Computed values

[DFT-LDA] InGaNBi [P3m1, No. 156]: DOS within ~0.2 eV of E_F = 0.204 states/eV per atom, average electron speed at the Fermi level = 9.379 10⁵ m/s
[SCAN] AuCu3-type Pd3Mg: DOS within ~0.2 eV of E_F = 0.887 states/eV per atom